Computed values

Task: estimate the r2SCAN+rVV10 result for monoclinic PdBr2 (space group C2/c).
Answer: net magnetic moment μ 0.0 μ_B/atom

Task: estimate the r2SCAN result for tetragonal YPt5P (space group P4/mmm).
Answer: net magnetic moment μ 0.0 μ_B/atom

Task: estimate the r2SCAN result for monoclinic Li2SnO3 (space group C2/c).
Answer: net magnetic moment μ 0.0 μ_B/atom

Task: estimate the r2SCAN result for tetragonal Si8BSb (space group I-4).
Answer: net magnetic moment μ 0.0 μ_B/atom

Q: What does r2SCAN give for tetragonal NaCu2Se2 (space group P4_2/m)?
A: The net magnetic moment μ is 0.0 μ_B/atom.

Task: estimate the r2SCAN result for tetragonal LiTl4GaO4 (space group I-4).
Answer: net magnetic moment μ 0.0 μ_B/atom

Q: What does r2SCAN give for ScVNi6 (space group P63/mmc)?
A: The net magnetic moment μ is 0.0 μ_B/atom.

Q: What does r2SCAN+rVV10 give for orthorhombic ThPt (space group Cmcm)?
A: The net magnetic moment μ is 0.0 μ_B/atom.